| Crystal | Case | Functional | Remark | Result |
|---|---|---|---|---|
| (0001)-oriented wurtzite Al0.67Sc0.33N between shorted (111)-oriented aluminum electrodes | 8 cation planes thick, ordered alloy with zigzag chains of the rarer cation, fcc Al strained to fit the film, abrupt single-domain model, with 1/3 F added for each outermost cation at its top interface, polarized toward the top interface, planes counted from the interface that the polarization points away from | r2SCAN+rVV10 | not checked against measurements; an electrode reconstructed | PDOS of cation plane 7 at the Fermi level 0.0043 per eV per cation; PDOS of cation plane 8 at the Fermi level 0.052 per eV per cation |
| shorted FeCAP made of (001)-oriented Pca21 Hf0.5Zr0.5O2 and (111)-oriented, titanium-terminated TiN electrodes | 8 cation planes thick, ordered alloy, rock-salt TiN strained to fit the film, abrupt single-domain model, polarization counted from cubic fluorite, polarized from bottom to top, with one O vacancy between cation planes 6 and 7 from the bottom, on a site that is fourfold in the bulk, one per 79 Å², neutral cell, planes counted from the interface that the polarization points away from | r2SCAN+rVV10 | not checked against measurements; the film became distorted at an interface | PDOS of cation plane 7 at the Fermi level 0.11 per eV per cation; PDOS of cation plane 8 at the Fermi level 0.33 per eV per cation |
| orthorhombic (Pca2_1) Hf0.5Zr0.5O2(001) ferroelectric capacitor with Mo(110) electrodes at zero bias | 8 cation planes thick, ordered alloy, bcc Mo strained to fit the film, abrupt single-domain model, polarization counted from cubic fluorite, polarized from bottom to top, with one O vacancy between cation planes 2 and 3 from the bottom, on a site that is fourfold in the bulk, one per 79 Å², neutral cell, planes counted from the interface that the polarization points away from | r2SCAN+rVV10 | not checked against measurements | PDOS of cation plane 7 at the Fermi level 0.0085 per eV per cation; PDOS of cation plane 8 at the Fermi level 0.17 per eV per cation |
| short-circuited V(001)/PbTiO3(001)/V(001) capacitor with a tetragonal P4mm film | 16 cation planes thick, ending in TiO2 below and PbO above, bcc V strained to fit the film, abrupt single-domain model, polarized toward the top interface, planes counted from the interface that the polarization points away from | r2SCAN+rVV10 | not checked against measurements; the electrode is strained by up to 7.9% | PDOS of cation plane 7 at the Fermi level 0.069 per eV per cation; PDOS of cation plane 8 at the Fermi level 0.00062 per eV per cation; PDOS of cation plane 9 at the Fermi level 0.056 per eV per cation; PDOS of cation plane 10 at the Fermi level 0.00053 per eV per cation; PDOS of cation plane 11 at the Fermi level 0.045 per eV per cation; PDOS of cation plane 12 at the Fermi level 0.00074 per eV per cation |
| short-circuited NbN(111)/ZnO(0001)/NbN(111) capacitor with a wurtzite film and Nb-terminated electrodes | 8 cation planes thick, rock-salt NbN strained to fit the film, single domain, planes counted from the interface that the polarization points away from | r2SCAN+rVV10 | not checked against measurements; an interface reacted | PDOS of cation plane 7 at the Fermi level 0.051 per eV per cation; PDOS of cation plane 8 at the Fermi level 0.17 per eV per cation |
| orthorhombic (Pca2_1) Hf0.5Zr0.5O2(001) ferroelectric capacitor with W(110) electrodes at zero bias | 8 cation planes thick, ordered alloy, bcc W strained to fit the film, single domain, polarization counted from cubic fluorite, with Si in place of all the outermost cations at its top interface, polarized toward the top interface, planes counted from the interface that the polarization points away from | r2SCAN+rVV10 | not checked against measurements | PDOS of cation plane 7 at the Fermi level 0.0095 per eV per cation; PDOS of cation plane 8 at the Fermi level 0.035 per eV per cation |
| short-circuited TiN(001)/PbTiO3(001)/TiN(001) heterostructure with PbTiO3 in the tetragonal P4mm phase | 16 cation planes thick, ending in TiO2 below and PbO above, rock-salt TiN strained to fit the film, abrupt single-domain model, polarized away from the top interface, planes counted from the interface that the polarization points away from | r2SCAN+rVV10 | not checked against measurements; the electrode is strained by up to 8.1% | PDOS of cation plane 7 at the Fermi level 0.0038 per eV per cation; PDOS of cation plane 8 at the Fermi level 0.35 per eV per cation; PDOS of cation plane 9 at the Fermi level 0.0047 per eV per cation; PDOS of cation plane 10 at the Fermi level 0.46 per eV per cation; PDOS of cation plane 11 at the Fermi level 0.0059 per eV per cation; PDOS of cation plane 12 at the Fermi level 0.59 per eV per cation |
| a shorted capacitor of tetragonal (P4mm) BaTiO3 (001) between Au(001) electrodes | 17 cation planes thick, ending in BaO, fcc Au strained to fit the film, abrupt single-domain model, planes counted from the interface that the polarization points away from | r2SCAN+rVV10 | not checked against measurements | PDOS of cation plane 7 at the Fermi level 1.5e-06 per eV per cation; PDOS of cation plane 8 at the Fermi level 1.2e-05 per eV per cation; PDOS of cation plane 9 at the Fermi level 1.1e-07 per eV per cation; PDOS of cation plane 10 at the Fermi level 3e-06 per eV per cation; PDOS of cation plane 11 at the Fermi level 7e-08 per eV per cation; PDOS of cation plane 12 at the Fermi level 2e-05 per eV per cation |
| capacitor stack at 0 V (film: wurtzite Al0.75Sc0.25N (0001), both electrodes: Zr-terminated ZrB2 (0001)) | 8 cation planes thick, ordered alloy with zigzag chains of the rarer cation, AlB2-type ZrB2 strained to fit the film, abrupt single-domain model, planes counted from the interface that the polarization points away from | r2SCAN+rVV10 | not checked against measurements | PDOS of cation plane 7 at the Fermi level 0.0076 per eV per cation; PDOS of cation plane 8 at the Fermi level 0.061 per eV per cation |
| shorted FeCAP made of (001)-oriented Pca21 Hf0.5Zr0.5O2 and (0001)-oriented, boron-terminated ZrB2 electrodes | 8 cation planes thick, ordered alloy, AlB2-type ZrB2 strained to fit the film, abrupt single-domain model, polarization counted from cubic fluorite, planes counted from the interface that the polarization points away from | r2SCAN+rVV10 | not checked against measurements | PDOS of cation plane 7 at the Fermi level 0.0018 per eV per cation; PDOS of cation plane 8 at the Fermi level 0.044 per eV per cation |